Simulation summary

rev-vdW-DF2 gives atomic F adsorbed on Si-terminated Mo3Si(110) precovered with 17.7 F per nm² (1.35 nm² cell) (remark: the surface itself rearranges; the layer rearranges into a higher form than its reference, and a lower one may exist) a shortest bond from adsorbate F to surface Si of 1.71 Å and a shortest bond from adsorbate F to surface Mo of 2.18 Å.